Computed values

Formula	Symmetry	Functional	Result	experiment
AlZr	Pbam	r²SCAN	crystallographic density D$_x$ 5.09 g/cm³; ΔE vs. competing phases 79 meV atom⁻¹; atomization energy per atom 5.10 eV/atom; D(E$_F$) 0.74 per eV per atom	AlZr (Cmcm): density = 5.02 g/cm³ (X-ray density, Guinier X-ray diffraction)
Ga$_3$InTe$_4$	Pm	r2SCAN+rVV10	crystallographic density D$_x$ 5.45 g/cm³; ΔE vs. competing phases 15 meV atom⁻¹; atomization energy per atom 3.13 eV/atom	-
Pt$_9$Rh$_3$Y$_4$	R$\bar{3}$	r²SCAN	crystallographic density D$_x$ 13.96 g/cm³; ΔE vs. competing phases 31 meV atom⁻¹; atomization energy per atom 6.17 eV/atom; D(E$_F$) 0.74 per eV per atom	-
TmV$_{31}$C$_{31}$H	C2/m	r²SCAN	crystallographic density D$_x$ 6.07 g/cm³; ΔE vs. competing phases 95 meV atom⁻¹; D(E$_F$) 0.51 per eV per atom	-
Cd$_9$Se$_2$Te$_7$	P$\bar{4}$m2	r2SCAN+rVV10	crystallographic density D$_x$ 5.73 g/cm³; ΔE vs. competing phases 44 meV atom⁻¹; atomization energy per atom 2.46 eV/atom	-
SrHo2Te4	Pnma	r2SCAN+rVV10	crystallographic density D$_x$ 6.56 g/cm³; ΔE vs. competing phases -3 meV atom⁻¹	-
FeMn$_{15}$N$_{20}$V$_4$	P$\bar{4}$	r²SCAN	crystallographic density D$_x$ 5.04 g/cm³; ΔE vs. competing phases 45 meV atom⁻¹; atomization energy per atom 4.86 eV/atom; D(E$_F$) 0.22 per eV per atom	-
BPd$_6$	C2	r²SCAN	crystallographic density D$_x$ 10.97 g/cm³; ΔE vs. competing phases 35 meV atom⁻¹; atomization energy per atom 4.57 eV/atom; D(E$_F$) 0.63 per eV per atom	-
AlO$_3$Y	R$\bar{3}$c	r²SCAN	crystallographic density D$_x$ 5.39 g/cm³; ΔE vs. competing phases 26 meV atom⁻¹; atomization energy per atom 6.86 eV/atom	AlO3Y (orthorhombic, Pnma): density = 5.35 g/cm³ (single crystal, undoped)
Al$_3$Cu$_2$Gd$_3$O$_{12}$	Ia$\bar{3}$d	r2SCAN+U	crystallographic density D$_x$ 6.34 g/cm³; ΔE vs. competing phases 79 meV atom⁻¹	-
HfO$_3$Ti$_2$	P$\bar{6}$2m	r²SCAN	crystallographic density D$_x$ 8.17 g/cm³; atomization energy per atom 6.82 eV/atom; D(E$_F$) 0.072 per eV per atom	-
BaCa$_{23}$O$_{32}$Zr$_4$	Cmmm	r2SCAN0	crystallographic density D$_x$ 3.66 g/cm³; ΔE vs. competing phases 46 meV atom⁻¹	-